First-principles data

Calculations on K10PdPtAg2O4 (I4/mmm, no. 139) with r²SCAN yield a mixing energy relative to K5PtAgO2 and K5PdAgO2 in the P4/mmm structure of 0.076 meV per atom.